Simulation summary

Calculations on MgLa3In12 (space group P4/mmm) with SG4 yield a near-Fermi-level density of states (DOS, window half-width ≈ 0.4 eV) of 0.453 states/eV per atom.

Calculations on a substitutional Ta impurity at the Hf site (Ta_Hf) in AlB2-type HfB2 (space group P6/mmm, No. 191) (1 out of 8) with MS-PBEl yield a near-Fermi-level density of states (DOS, window half-width ≈ 0.4 eV) of 0.134 states/eV per atom.

Calculations on a neutral Mg vacancy (V_Mg) (next to 10 Mg) in NiMg11Sr (space group P-1, No. 2) (calculated in a cell of 26 atoms) with vdW-DF2 yield a near-Fermi-level density of states (DOS, window half-width ≈ 0.4 eV) of 0.552 states/eV per atom.

Calculations on a neutral Sr vacancy (site 3 of 3) in BaSr3Zn2 (space group C2/m) (36-atom cell) with r2SCAN+SOC yield a near-Fermi-level density of states (DOS, window half-width ≈ 0.4 eV) of 1.102 states/eV per atom.

With r²SCAN, we obtain for BiAg6Mg (space group P-6m2, No. 187) a near-Fermi-level density of states (DOS, window half-width ≈ 0.4 eV) of 0.324 states/eV per atom.

Calculations on a substitutional Be impurity at the Al site (Be_Al) (site 1 of 2) in D022 Al3Nb (space group I4/mmm, No. 139) (x_Be = 3.7%) with HISS yield a near-Fermi-level density of states (DOS, window half-width ≈ 0.4 eV) of 0.163 states/eV per atom.

Calculations on a substitutional Pt dopant (Pt_V) in V (space group Im-3m, No. 229) (x_Pt = 3.12%) with r2SCAN+SOC yield a near-Fermi-level density of states (DOS, window half-width ≈ 0.4 eV) of 1.430 states/eV per atom.

With MS-PBEl, we obtain for a neutral P interstitial defect (P_i) in NiZrSi (space group Pnma, No. 62) (calculated in a cell of 24 atoms) a near-Fermi-level density of states (DOS, window half-width ≈ 0.4 eV) of 0.470 states/eV per atom.